Calculated properties

At the PBEsol level, H at the N position (HN) in beta-trisilicon tetranitride (space group P6_3/m) (H_N on the 2c site (3-fold axis), q = -2, relaxed to H_i beside V_N) (remark: rough, as an atom is too loosely held to be harmonic) shows a stretching constant k(H–Si) for the nearest Si among atoms neighboring H or its starting site of 6.4 eV/Å², a H–Si bond-stretching force constant k (2nd closest Si among the neighbours of H and of its original site) of 2.1 eV/Å², a stretching constant k(H–N) for the nearest N among atoms neighboring H or its starting site of 3.2 eV/Å², a H–N bond-stretching force constant k (2nd closest N among the neighbours of H and of its original site) of 2.9 eV/Å², a radial force constant for the 3rd shortest H–N contact (counting N atoms neighbouring H or its unrelaxed site) of 1.6 eV/Å² and a radial force constant for the 3rd shortest H–Si contact (counting Si atoms neighbouring H or its unrelaxed site) of 1.6 eV/Å².